| Crystal | Space group | Case | Functional | Remark | Result |
|---|---|---|---|---|---|
| FeSi-type OsSi | - | neutral Si$_{\mathrm{Os}}$ defect, 32-atom cell, Si-rich growth conditions | PET-OMat-S (machine-learned potential) | - | defect formation energy 0.66 eV |
| WMoSeTe$_3$ | P3m1 | Nb$_{\mathrm{W}}$ defect, 1 out of 4 | PET-OMat-S (machine-learned potential) | doubtful: it includes the strain energy of another functional's geometry | energy of substitution -1.07 eV |
| Pb$_2$MgMoO$_6$ | I4/m | - | PBEsol | doubtful | harmonic average of the effective mass of holes over crystal directions 0.673 m0 |
| WSeS | C2/m | atomically thin sheet, 2-layer | r²SCAN+D3(BJ) | - | energy of cleavage 0.46 J/m2 |
| Ta8Co3Ni | P422 | - | EAM (force field) | - | volume per atom 15.7 Å³ per atom |
| MgZn$_3$Te$_4$ | P-43m | neutral Va$_{\mathrm{Mg}}$ defect, 32 atoms per supercell | PBE | doubtful | net μ$_{spin}$ per cell 0.194 μ_B; largest atomic spin magnetic moment 0.017 μ_B |
| LaYNb$_2$O$_8$ | P2 | - | SevenNet-l3i5 (machine-learned potential) | - | enthalpy of formation -3.08 eV/atom |
| SiC | Cm | B$_{\mathrm{C}}$ defect (next to 2 C and 2 Si), 1 out of 15 | PET-OMat-S (machine-learned potential) | - | energy of substitution -1.57 eV |
| spinel CdGa$_2$O$_4$ | - | neutral Cd$_{\mathrm{Ga}}$ defect, 28 atoms per supercell | r²SCAN+rVV10 | - | net μ$_{spin}$ per cell 1 μ_B; largest atomic spin magnetic moment 0.124 μ_B |
| HfZrTi$_2$N$_2$ (100) | Cmmm | t$_{film}$ = 10.4 Å | PBEsol | - | specific surface energy 2.24 J/m2 |
| B2 ZrRu (110) | - | t$_{film}$ = 18.3 Å | PBEsol | - | mean distance to the closest neighbouring atom 2.753 Å; geometric slab thickness excluding atomic radii 16.09 Å; shortest interatomic contact 2.628 Å |
| WSeTe | Pm | - | HSE06 | - | computed largest gap near E$_F$ 1.234 eV; computed HOMO-LUMO gap 1.234 eV |
| LiOsO$_3$ | R-3c | - | r²SCAN | doubtful: it includes the strain energy of another functional's geometry | enthalpy of formation -1.46 eV/atom |
| PtNiGe$_2$ (010) | Pmc2$_1$ | t$_{film}$ = 18.2 Å | LDA | doubtful: it includes the strain energy of another functional's geometry | specific surface energy 1.98 J/m2 |
| Sr$_4$Hf$_2$ZrTiO$_{12}$ | P4/m | - | HSE06 | - | computed bandgap energy 4.31 eV |
| WVS3Se | P3m1 | As substituting for Se, 1 in 4 | r²SCAN+rVV10 | - | N(E) within ~0.4 eV of E$_F$ 0.383 states/eV per atom; near-E$_F$ spin polarization -25.81 %; net μ$_{spin}$ per cell 3.553 μ_B; largest atomic spin magnetic moment 0.849 μ_B |